Computed values

We ran RPBE on r2SCAN geometries on one impact of a neutral 25 eV He atom on Si(100)-(2×1):H with one H per dimer Si atom (incident along the normal, on a line that passes 1.92 Å from Si 1.2 Å below the top and 0.14 Å from Si 2.5 Å below the top, slab at 0 K, at the moment of the greatest force on the projectile) (remark: not checked against measurements; the pseudopotentials make the closest collision's repulsion too low; one trajectory, not a mean) and found that its potential energy relative to the slab at rest and the projectile at infinity is 22.41 eV. When one impact of a neutral 5 eV H atom on bare Cu(111) (incident along the normal, aimed at a point 0.1 Å from the highest Cu atom, on a line that passes 0.10 Å from Cu at the top and 1.36 Å from Cu 2.1 Å below the top, slab at 0 K, at the moment of the greatest force on the projectile) is calculated with r2SCAN+rVV10 on r2SCAN geometries (remark: not checked against measurements; one trajectory, not a mean; leaves out the loss to the electrons, which may be larger), the potential energy relative to the slab at rest and the projectile at infinity is 4.70 eV. When one impact of a neutral 25 eV Ar atom on chlorinated monoclinic HfO2(-111), with 2.3 terminal Cl and 6.9 bridging Cl per nm² (incident along the normal, aimed at a point 0.1 Å from the highest Hf atom, on a line that passes 0.10 Å from Hf at the top and 1.27 Å from O 1.5 Å below the top, slab at 0 K, at the moment of the greatest force on the projectile) is calculated with DFT-r2SCAN (remark: not checked against measurements; one trajectory, not a mean), the potential energy relative to the slab at rest and the projectile at infinity is 18.41 eV. When one impact of a neutral 14.3 eV Xe atom on clean Pt(111) (45° off-normal incidence, aimed along a line 0.89 Å from one top-layer Pt atom and 1.11 Å from another, substrate temperature 0 K, at the instant of maximum force on the projectile) is calculated with DFT-r2SCAN (remark: not checked against measurements; one trajectory, not a mean), the potential energy relative to the slab at rest and the projectile at infinity is 6.78 eV. We ran PBEsol on r2SCAN geometries on one impact of a neutral 8 eV He atom on clean W(100) (incident along the normal, on a line that passes 1.65 Å from W at the top and 1.80 Å from W at the top, slab at 0 K, at the moment of the greatest force on the projectile) (remark: not checked against measurements; one trajectory, not a mean) and found that its potential energy relative to the slab at rest and the projectile at infinity is 7.09 eV. When one impact of a neutral 5 eV H atom on rearranged form of amorphous SiO2 with F (incident along the normal, on a line that passes 0.56 Å from F 1.4 Å below the top and 0.92 Å from Si 2.3 Å below the top, slab at 0 K, at the moment of the greatest force on the projectile) is calculated with RPBE on r2SCAN geometries (remark: not checked against measurements; one trajectory, not a mean; a learned potential made the glass), the potential energy relative to the slab at rest and the projectile at infinity is 3.78 eV. We ran PBEsol on r2SCAN geometries on one impact of a neutral 56 eV Ar atom on C(0001) (graphite) (incident along the normal, aimed at a point 0.1 Å from the highest C atom, on a line that passes 0.10 Å from C at the top and 1.36 Å from C at the top, slab at 0 K, at the moment of the greatest force on the projectile) (remark: not checked against measurements; one trajectory, not a mean) and found that its potential energy relative to the slab at rest and the projectile at infinity is 22.82 eV. We ran PBEsol on r2SCAN geometries on one impact of a neutral 35 eV Ar atom on clean Ru(0001) (incident along the normal, aimed at a point 0.1 Å from the middle of the widest gap between the top atoms, on a line that passes 1.46 Å from Ru at the top and 1.58 Å from Ru at the top, slab at 0 K, at the moment of the greatest force on the projectile) (remark: not checked against measurements; one trajectory, not a mean) and found that its potential energy relative to the slab at rest and the projectile at infinity is 17.35 eV. We ran DFT-r2SCAN on one impact of a neutral 25 eV Ar atom on adsorbate-free Si0.5Ge0.5(100) with p(2×2) dimer buckling (incident along the normal, aimed at a point 0.1 Å from the highest Si atom, on a line that passes 0.10 Å from Si 0.9 Å below the top and 1.97 Å from Ge 3.1 Å below the top, slab at 0 K, at the moment of the greatest force on the projectile) (remark: not checked against measurements; one trajectory, not a mean) and found that its potential energy relative to the slab at rest and the projectile at infinity is 12.47 eV. We ran HSE06 on r2SCAN geometries on one impact of a neutral 25 eV Ar atom on rearranged amorphous Si3N4 with NH2 and NH groups (incident along the normal, aimed at a point 0.1 Å from the middle of the widest gap between the top atoms, on a line that passes 1.87 Å from H 2.1 Å below the top and 0.54 Å from N 3.1 Å below the top, slab at 0 K, at the moment of the greatest force on the projectile) (remark: not checked against measurements; one trajectory, not a mean; a learned potential made the glass) and found that its potential energy relative to the slab at rest and the projectile at infinity is 9.32 eV.